compound, space group, functional, result
KAu3Te2, "P-3m1, No. 164", r²SCAN shifted to the HSE06 gap with spin–orbit coupling, ordinary refractive index at 589 nm 3.66; refractive index n_c at 589 nm 3.36
Cr5NiIr6, "Immm, No. 71", DFT-r2SCAN, ρλ product along the least favorable axis 20.8 ×10⁻¹⁶ Ω m²
Ag4Cl5, "P-1, No. 2", r²SCAN+rVV10, formation enthalpy -0.64 eV atom⁻¹
Ni9Zn2Sn, "P4/mmm, No. 123", r²SCAN with spin–orbit coupling, magneto-crystalline anisotropy energy density K_MCA 0.20 MJ/m³; E_MAE 0.022 meV per magnetic atom; magnetocrystalline anisotropy field μ₀H_A 1.8 T; κ (magnetic hardness) 1.77; theoretical (BH)_max 16 kJ/m³; magnetic polarization J (spin only) 0.28 T
RbTl2NpCl8, "P2/m, No. 10", r²SCAN+rVV10, mean net atomic charge of Rb from Bader analysis 0.88 e; mean net atomic charge of Tl from Bader analysis 0.87 e; mean net atomic charge of Np from Bader analysis 2.33 e; mean net atomic charge of Cl from Bader analysis -0.62 e
Zr5FeRu4, P4/mmm, DFT-r2SCAN, Zr–Fe nearest-neighbor distance 2.78 angstrom; Zr–Ru nearest-neighbor distance 2.81 angstrom
La3Mo2O10, "P1, No. 1", r²SCAN+U, C45 -4.9 GPa; C46 -4.4 GPa; C56 2.3 GPa
ordered RhGa0.2Al0.8, "P4/mmm, No. 123", DFT-r2SCAN, mean net atomic charge of Rh from Bader analysis -1.80 e; mean net atomic charge of Ga from Bader analysis 0.65 e; mean net atomic charge of Al from Bader analysis 2.09 e